formula  case  functional  average distance between the defect O atom and 3 neighboring Si atoms [Å]  average distance between the defect P atom and 3 neighboring C atoms [Å]
3C-SiC  oxygen–phosphorus complex (O(C)–P(Si)), 3C polytype, charge +1, C3v symmetry  HSE06 at r2SCAN's lattice  1.809  1.843